We ran r²SCAN on NbSn₂ [Fddd] and found that its net spin moment is 0.0 μ_B/atom.

When EuTi₂Sb₂O [P4/mmm] is calculated with r²SCAN, the net spin moment is 1.0 μ_B/atom.

When Cu₂CdIn₂Se₅ [Cm] is calculated with r²SCAN, the net spin moment is 0.0 μ_B/atom.

When HfTaB₂ [Amm2] is calculated with r²SCAN, the net spin moment is 0.0 μ_B/atom.

We ran r²SCAN on HfMnGe [Pnma] and found that its net spin moment is 0.0 μ_B/atom.

When gray antimony (Sb) is calculated with r²SCAN+rVV10, the net spin moment is 0.0 μ_B/atom.

When TiNb₃C₄ [Cmmm] is calculated with r²SCAN, the net spin moment is 0.0 μ_B/atom.

When SrInGe [P4/nmm] is calculated with r²SCAN, the net spin moment is 0.0 μ_B/atom.